First-principles data

Ba3La2Gd2O9 [R3] by r²SCAN -> crystal density 6.38 g cm⁻³, decomposition energy (negative if stable) 30 meV atom⁻¹, cohesive energy (E_coh) 6.31 eV/atom
orthorhombic InOF [Fddd] by r²SCAN -> bulk elastic modulus 159 GPa
tetragonal KH4F5 [P4/nbm] by HSE06 -> computed band-gap energy 10.00 eV
Pb2(HF2)(PF6)F2 [P-1] by HSE06 -> computed direct gap Eg^dir 6.97 eV
trigonal Nb5B8O2 [P-3m1], (0001) facet by r²SCAN -> work function φ 6.31 eV
triclinic Mo3MgS4 [P-1] by HSE06 -> computed band-gap energy 1.86 eV
RaNpN2 [R-3m] by r²SCAN -> maximum local magnetic moment 2.41 μ_B, magnetisation μ0M 0.00 T, magnitude of the spin polarisation P at the Fermi energy 0.0 %, magnetic energy difference ΔE = E_other − EFM (lowest-energy other order) -10 meV per magnetic atom
Cr(III) impurity center in a Rb2NaScF6 host by embedded-cluster CASCI(3,5) on r2SCAN orbitals -> vertical ⁴A_2 → ⁴T_2 transition energy 1.696 eV, Stokes shift of the ⁴T_2 band 0.353 eV, luminescence photon energy ħω_em 1.343 eV